{"compound": "o-HfO₂", "space_group": "No. 29", "system": "Si(Hf), charge -1, spin 1/2, about C1 symmetry, nucleus: O with 1 Si at 1.70 Å and 2 Hf at 2.09 to 2.24 Å, 1.7 Å from the atom with the most spin", "method": "r2SCAN on HSE06 geometries", "remark": "the electron may be partly the host's own; the sign means little, as η is near 1", "electric quadrupole interaction constant eQV_zz/h of O-17 [MHz]": -3.44}
{"compound": "alpha-quartz SiO₂", "space_group": "No. 154", "system": "S(O), charge +1, spin 1/2, about C1 symmetry, nucleus: O with 2 Si at 1.62 Å, 2.93 Å from the atom with the most spin", "method": "r2SCAN on HSE06 geometries", "electric quadrupole interaction constant eQV_zz/h of O-17 [MHz]": -4.98, "spin density integrated over the atom's Voronoi cell [electrons]": 0.029}